Simulation summary

## ScNi5 in P6/mmm, no. 191
PBEsol results
formation energy: -0.29 eV atom⁻¹

## SrMg4 in I4/m
r2SCAN results
remark: without LO-TO splitting
highest optical phonon frequency at Γ: 294 cm⁻¹

## Y3PdIn2Al3 in P31m, no. 157, neutral palladium antisite on the yttrium site (Pd_Y), 27 atoms per supercell
HSE06 results
electronic density of states near the Fermi level (within about 0.4 eV): 0.329 states/eV per atom

## Sc8CS4 in R-3m, no. 166, neutral missing sulfur atom (v_S) (site 2 of 2), relative to the pure elements, supercell of 26 atoms
HSE06 results
remark: doubtful: it includes the strain energy of another functional's geometry
formation energy E_f: 4.77 eV

## BaCo2Ge2 in I4/mmm, (100) surface, 5.9 Å film
HSE06 results
WF: 3.29 eV

## Mg2TeO5 in C2/c, no. 15
MACE-MPA-0 (machine-learned potential) results
K0: 127 GPa

## MnAu5Cu in P4/mmm, neutral Mn interstitial, 28-atom cell, from the pure elements
PBEsol results
formation energy E_f: 0.10 eV

## Cs2SnCl6(10-10) slab in P-3m1, no. 164, thickness t = 12.5 Å
LDA results
remark: doubtful: it includes the strain energy of another functional's geometry
surface energy σ: 0.17 J/m²

## Fe6InGaB in P-6
r2SCAN results
electronic density of states near the Fermi level (within about 0.4 eV): 0.491 states/eV per atom
spin polarisation in the vicinity of the Fermi level: -60.84 %
largest local magnetic moment (spin contribution): 2.763 μ_B
orbital magnetic moment μL of the most magnetic species: 0.066 μ_B
enthalpy of mixing ΔH_mix from the P-62m end members Fe6Ga2B and Fe6In2B: 19.75 meV atom⁻¹

## SnS(001) slab in P4/nmm, no. 129, thickness t = 5.7 Å
HSE06 results
computed band gap: 1.85 eV
experiment: bulk SnS (orthorhombic, Pnma): band gap = 1.08 eV (single crystal, 300 K, indirect, optical absorption)

## NiPtCu6 in P4/mmm, no. 123
r2SCAN results
crystallographic density Dx: 11.09 g/cm³
average nearest-neighbor distance ⟨dNN⟩: 2.518 Å
mean bond length at the Pt site for 12-fold coordination: 2.591 Å
mean bond length at the Ni site for 12-fold coordination: 2.533 Å

## La5Ag2Sb in I4/mcm, no. 140, neutral missing silver atom (v_Ag), 32 atoms per supercell
r2SCAN+SOC results
electronic density of states near the Fermi level (within about 0.4 eV): 1.180 states/eV per atom

## La2OS2 in Ibam, no. 72, arsenic replacing oxygen (As_O), 1 in every 6 substituted
MACE-MPA-0 (machine-learned potential) results
substitution energy: 7.50 eV

## CaNiAgGe(100) slab in P4/nmm, no. 129, thickness t = 7.9 Å
HSE06 results
WF: 3.19 eV

## ordered Ba0.5Sr0.5Mg2 in F-43m, no. 216, neutral missing magnesium atom (v_Mg), relative to the pure elements, supercell of 24 atoms
MACE-MPA-0 (machine-learned potential) results
formation energy E_f: 0.82 eV

## Fe2Pd8Au, thin film exposing the (001) face, thickness ≈ 12 Å, indices referred to the ordered cell
PBEsol results
computed band gap: 0.00 eV

## Co3ZnC in R-3m, no. 166
BEEF-vdW results
electronic density of states near the Fermi level (within about 0.4 eV): 0.954 states/eV per atom
spin polarisation in the vicinity of the Fermi level: -30.50 %
largest local magnetic moment (spin contribution): 0.419 μ_B

## ordered Ga0.375Al0.625P0.5As0.5 in R3m, no. 160, neutral arsenic antisite on the gallium site (As_Ga) (next to 1 As and 3 P), relative to the pure elements, supercell of 48 atoms
r2SCAN+D3(BJ)-ATM results
remark: doubtful: it includes the strain energy of another functional's geometry
formation energy E_f: 2.54 eV

## Ca2GeO4 in Fddd, no. 70, gallium replacing germanium (Ga_Ge), 1 in every 6 substituted
TASK results
total magnetic moment per cell: 1 μ_B
largest local magnetic moment (spin contribution): 0.179 μ_B

## SrPd2Al(11-20) slab in R-3m, no. 166, thickness t = 8.7 Å
PBEsol results
surface energy σ: 1.14 J/m²

## MgLa3Ag4 in P4/mmm, no. 123, neutral magnesium antisite on the lanthanum site (Mg_La) (12-fold site), relative to the pure elements, supercell of 32 atoms
rMS-RPBEl results
remark: doubtful: it includes the strain energy of another functional's geometry
formation energy E_f: 0.06 eV

## Ca2ScO3 in Immm, no. 71
r2SCAN results
mean atomic volume: 12.6 Å3/atom

## CaMgIn in I4/mmm, no. 139, cadmium replacing magnesium (Cd_Mg), 1 in every 10 substituted
PBEsol results
electronic density of states near the Fermi level (within about 0.4 eV): 0.656 states/eV per atom

## LaRh2Si2N in I4/mmm, no. 139
SOGGA results
electronic density of states near the Fermi level (within about 0.2 eV): 0.375 states/eV per atom